Calculated properties

hexagonal Zn2Rh3Y [No. 191] / r2SCAN / colour CIELAB (L*) 83 / colour CIELAB (a*) 2 / colour CIELAB (b*) 7 / colour CIELAB (C*) 8
monoclinic Sn4SiSe6 [No. 9] / r2SCAN with spin–orbit coupling / valence spin splitting 39 meV / conduction spin splitting 94 meV
EuB3O6 [C2/c] / r2SCAN / electrons per atom (filled shells, O 2p) 4.9 / band centre from the valence band top (filled shells, O 2p) -3.50 eV
hexagonal Co3Y2Si [No. 194] / r2SCAN / formation energy -0.33 eV per atom